DFT results

Calculations on S on As's site next to a vacancy of Ga in zinc-blende GaAs in F-43m (net spin 2 μB at charge 0 and 1 μB at charge -1) with HISS (remark: the spin is unsure; such values missed their lab check) yield a structural relaxation energy of the q = 0 state from the atomic positions of the q = -1 state of 0.24 eV, a Huang–Rhys S of the final charge state 0 after a vertical transition at the geometry of charge state -1 of 19, an effective phonon energy ħΩ in charge state 0, along the 0/-1 configuration coordinate of 12 meV, a structural relaxation energy of the q = -1 state from the atomic positions of the q = 0 state of 0.35 eV, a Huang–Rhys S of the final charge state -1 after a vertical transition at the geometry of charge state 0 of 25 and an effective phonon energy ħΩ in charge state -1, along the 0/-1 configuration coordinate of 13 meV. Calculations on interstitial Pt in α-Al2O3 (M_tot = 0 μ_B at q = 0, M_tot = 1 μ_B at q = -1, metastable state at q = 0) with r²SCAN (remark: one charge is never the lowest (negative U); from an extrapolated curve; such values missed their lab check) yield a structural relaxation energy of the q = -1 state from the atomic positions of the q = 0 state of 2.29 eV. With r²SCAN, we obtain for N on O's site next to a vacancy of In in bixbyite In2O3 in Ia-3 (on the In site with 6 O neighbours at a mean 2.19 Å, net spin 1 μB at charge +1 and 2 μB at charge 0, in a metastable form at charge +1) (remark: one charge is never the lowest (negative U); from an extrapolated curve; such values missed their lab check) a structural relaxation energy of the q = 0 state from the atomic positions of the q = +1 state of 1.32 eV and a Huang–Rhys S of the final charge state 0 after a vertical transition at the geometry of charge state +1 of 47. Calculations on a vacancy of Al next to a vacancy of N in wurtzite AlN in P63mc (net spin 1 μB at charge +3 and 0 μB at charge +2, in a metastable form at charge +2) with HSE (remark: the spin is unsure; may be a broken-symmetry spin state; such values missed their lab check) yield a structural relaxation energy of the q = +3 state from the atomic positions of the q = +2 state of 0.77 eV, a Huang–Rhys S of the final charge state +3 after a vertical transition at the geometry of charge state +2 of 13, an effective phonon energy ħΩ in charge state +3, along the +3/+2 configuration coordinate of 51 meV, a structural relaxation energy of the q = +2 state from the atomic positions of the q = +3 state of 0.62 eV, a Huang–Rhys S of the final charge state +2 after a vertical transition at the geometry of charge state +3 of 10 and an effective phonon energy ħΩ in charge state +2, along the +3/+2 configuration coordinate of 50 meV. With HISS, we obtain for a missing O atom adjacent to O-site C in baddeleyite-type HfO2 (O sites with 3 Hf ligands, mean bond length 2.08 Å, and 3 Hf ligands, mean bond length 2.08 Å, net spin moment 1 μB when the charge is +3 and 0 μB when it is +2, metastable geometry at charge +2) (remark: it has rearranged away from the named sites; one charge is never the lowest (negative U); such values missed their lab check) a structural relaxation energy of the q = +3 state from the atomic positions of the q = +2 state of 1.38 eV, a Huang–Rhys S of the final charge state +3 after a vertical transition at the geometry of charge state +2 of 46, an effective phonon energy ħΩ in charge state +3, along the +3/+2 configuration coordinate of 26 meV, a structural relaxation energy of the q = +2 state from the atomic positions of the q = +3 state of 1.14 eV, a Huang–Rhys S of the final charge state +2 after a vertical transition at the geometry of charge state +3 of 39 and an effective phonon energy ħΩ in charge state +2, along the +3/+2 configuration coordinate of 24 meV. Calculations on Si-site Ge adjacent to Si-site C in β-Si3N4 (total magnetization (μB): 1 for q = -1, 0 for q = -2) with DD-r²SCAN (remark: such values missed their lab check) yield a structural relaxation energy of the q = -1 state from the atomic positions of the q = -2 state of 2.01 eV, a Huang–Rhys S of the final charge state -1 after a vertical transition at the geometry of charge state -2 of 36, an effective phonon energy ħΩ in charge state -1, along the -1/-2 configuration coordinate of 53 meV, a structural relaxation energy of the q = -2 state from the atomic positions of the q = -1 state of 1.58 eV, a Huang–Rhys S of the final charge state -2 after a vertical transition at the geometry of charge state -1 of 19 and an effective phonon energy ħΩ in charge state -2, along the -1/-2 configuration coordinate of 77 meV. With r²SCAN, we obtain for Zr-site Zn in monoclinic ZrO2 in P21/c, monoclinic (total magnetization (μB): 0 for q = 0, 1 for q = -1) (remark: one charge is never the lowest (negative U); from an extrapolated curve; such values missed their lab check) a structural relaxation energy of the q = 0 state from the atomic positions of the q = -1 state of 2.79 eV and a structural relaxation energy of the q = -1 state from the atomic positions of the q = 0 state of 3.77 eV. With HSE, we obtain for Cr on Si's site in Si2N2O in Cmc21 (net spin 3 μB at charge -1 and 4 μB at charge -2) (remark: such values missed their lab check) a structural relaxation energy of the q = -1 state from the atomic positions of the q = -2 state of 1.01 eV, a Huang–Rhys S of the final charge state -1 after a vertical transition at the geometry of charge state -2 of 17, an effective phonon energy ħΩ in charge state -1, along the -1/-2 configuration coordinate of 50 meV, a structural relaxation energy of the q = -2 state from the atomic positions of the q = -1 state of 0.96 eV, a Huang–Rhys S of the final charge state -2 after a vertical transition at the geometry of charge state -1 of 18 and an effective phonon energy ħΩ in charge state -2, along the -1/-2 configuration coordinate of 45 meV. Calculations on Hf on Ga's site next to a vacancy of O in β-Ga2O3 in C2/m (on the Ga site with 6 O neighbours at a mean 2.00 Å and the O site with 3 Ga neighbours at a mean 1.87 Å, net spin 1 μB at charge +2 and 0 μB at charge +1, in a metastable form at charge +2) with r²SCAN (remark: one charge is never the lowest (negative U); the pair isn't bound at some charges; from an extrapolated curve; such values missed their lab check) yield a structural relaxation energy of the q = +2 state from the atomic positions of the q = +1 state of 1.12 eV and a Huang–Rhys S of the final charge state +2 after a vertical transition at the geometry of charge state +1 of 42. Calculations on N on O's site next to interstitial H in InGaZnO4 in P2/m (with its cations ordered, on the O site with 2 Ga + 2 Zn neighbours at a mean 2.03 Å, net spin 1 μB at charge +1 and 0 μB at charge 0, in a metastable form at charge 0) with DD-r²SCAN (remark: one charge is never the lowest (negative U); the pair isn't bound at some charges; such values missed their lab check) yield a structural relaxation energy of the q = +1 state from the atomic positions of the q = 0 state of 1.22 eV, a Huang–Rhys S of the final charge state +1 after a vertical transition at the geometry of charge state 0 of 45, an effective phonon energy ħΩ in charge state +1, along the +1/0 configuration coordinate of 23 meV, a structural relaxation energy of the q = 0 state from the atomic positions of the q = +1 state of 1.42 eV, a Huang–Rhys S of the final charge state 0 after a vertical transition at the geometry of charge state +1 of 46 and an effective phonon energy ħΩ in charge state 0, along the +1/0 configuration coordinate of 27 meV. With HISS, we obtain for a missing Si atom adjacent to Si-site Ge in 4H-SiC in P63mc, hexagonal (both defect sites at hexagonal (h) Si positions, net magnetization 3 μB in charge state -1 and 2 μB in charge state -2, with charge state -2 in a metastable structure) (remark: the spin is unsure; the pair isn't bound at some charges; such values missed their lab check) a structural relaxation energy of the q = -1 state from the atomic positions of the q = -2 state of 0.42 eV, a Huang–Rhys S of the final charge state -1 after a vertical transition at the geometry of charge state -2 of 6.5, an effective phonon energy ħΩ in charge state -1, along the -1/-2 configuration coordinate of 58 meV, a structural relaxation energy of the q = -2 state from the atomic positions of the q = -1 state of 0.45 eV, a Huang–Rhys S of the final charge state -2 after a vertical transition at the geometry of charge state -1 of 6.3 and an effective phonon energy ħΩ in charge state -2, along the -1/-2 configuration coordinate of 64 meV. With HISS, we obtain for As on N's site next to interstitial N in wurtzite GaN in P63mc (net spin 0 μB at charge +3 and 1 μB at charge +2) (remark: it has rearranged away from the named sites; one charge is never the lowest (negative U); such values missed their lab check) a structural relaxation energy of the q = +3 state from the atomic positions of the q = +2 state of 1.92 eV.